* aluminum nitride, substitutional palladium impurity at the aluminum site (Pd(Al)), charge +1, spin 1, about C3v symmetry, nucleus: Al with 4 N at 1.87 to 1.93 Å, 3.19 Å from the atom with the most spin, mean of 3 alike: PBEsol on HSE06 geometries (remark: the isotropic part lacks core polarization) ²⁷Al isotropic hyperfine coupling constant 3.77 MHz, axial part b of the aluminum-27 hyperfine interaction (A∥ = A_iso + 2b) 0.59 MHz
* sapphire (aluminum oxide), germanium–zinc defect pair (Ge(Al)–Zn(Al)), charge +1, spin 1/2, about C1 symmetry, nucleus: Al with 6 O at 1.85 to 1.95 Å, 1.86 Å from the atom with the most spin: r2SCAN on HSE06 geometries (remark: the isotropic part lacks core polarization) ²⁷Al isotropic hyperfine coupling constant -9.58 MHz, axial part b of the aluminum-27 hyperfine interaction (A∥ = A_iso + 2b) -0.39 MHz